Calculated properties

Q: What does DFT (r2SCAN) give for Mn2CoIr (space group I-4m2)?
A: The abs(CQ) for Ir is 102 MHz and the highest zero-field quadrupole resonance frequency of the Ir nuclei is 51.2 MHz.

Q: What does r2SCAN+rVV10 give for Sr2Pt3AuBi4 (space group P-4m2)?
A: The gold electric field gradient (Vzz) is -5.41 ×10²¹ V/m² and the EFG asymmetry parameter η at the Au site is 0.00.

Q: What does r2SCAN+rVV10 with HSE06 band edges give for monolayer Bi2Se3 on Os(0001) (remark: the sheet didn't stay whole; this method failed a lab check: a barrier's change between two contacts, against spectra)?
A: The n-type Schottky barrier is -0.421 eV.

Task: estimate the DFT (r2SCAN) result for MnPt2Sn4 (space group R-3m).
Answer: platinum electric field gradient (Vzz) -2.99 ×10²¹ V/m² and EFG asymmetry parameter η at the Pt site 0.00

Q: What does r2SCAN+rVV10 with HSE06 band edges give for an interstitial Cu atom in black P (at the defect's most favorable μ limit) (remark: further charges may be stable)?
A: The defect formation energy at mid-gap is 1.29 eV.

Q: What does r2SCAN + SOC give for CoLa2Ni2 (space group Immm)?
A: The magnetocrystalline anisotropy energy per unit volume is 0.13 MJ/m³ and the magnetic anisotropy ΔE is 0.077 meV per magnetic atom.

Task: estimate the r2SCAN+rVV10 result for Se8Tl3UY3 (space group R-3m).
Answer: energy separation between the spin-up and spin-down valence band maxima 0.03 eV and opposite-spin CBM relative to the overall CBM 0.79 eV

Q: What does r2SCAN+U+rVV10 give for MnO8S2 (space group P-1)?
A: The magnetic moment is 0.00 μB per atom.

Q: What does DFT (r2SCAN) give for the 193Ir Mössbauer spectrum of IrCuZn3 (space group C2/m)?
A: The quadrupolar splitting for Ir is -0.35 mm/s, the iridium electric field gradient (Vzz) is -2.15 ×10²¹ V/m² and the EFG asymmetry parameter η at the Ir site is 0.62.

Q: What does DFT (r2SCAN) give for Ir2Ni15Y2 (space group R-3m)?
A: The iridium electric field gradient (Vzz) is 7.00 ×10²¹ V/m², the EFG asymmetry parameter η at the Ir site is 0.00, the abs(CQ) for Ir is 138 MHz and the highest zero-field quadrupole resonance frequency of the Ir nuclei is 69.1 MHz.

Q: What does r2SCAN + SOC give for As4Ca2FeNi3 (space group P-4m2)?
A: The iron orbital moment m_orb for S ∥ c is 0.053 μ_B and the orbital moment per Fe atom (M ∥ a) is 0.076 μ_B.

Task: estimate the DFT (r2SCAN) result for the 197Au Mössbauer effect in AuGeO8P2 (space group C2/m).
Answer: quadrupolar splitting for Au 1.51 mm/s, gold electric field gradient (Vzz) 14.2 ×10²¹ V/m² and EFG asymmetry parameter η at the Au site 0.19

Task: estimate the DFT (r2SCAN) result for AuFO (space group R-3).
Answer: effective mass of the hole polaron 8.5 mₑ

Q: What does r2SCAN+rVV10 give for a Mo2C (010)/Ca2Ga2O5 (010) stack (remark: this method failed a lab check: work of separation)?
A: The interface separation energy is 2.23 J m⁻².

Q: What does r2SCAN with HSE06 band edges give for TaRu on a ZnS (001) substrate (remark: this method failed its lab check)?
A: The n-type Schottky barrier is 1.03 eV and the p-type Schottky barrier is 2.33 eV.

Task: estimate the r2SCAN + SOC result for CoIrZr3 (space group C2/m).
Answer: magnetocrystalline anisotropy energy per unit volume 0.013 MJ/m³ and magnetic anisotropy ΔE 0.0078 meV per magnetic atom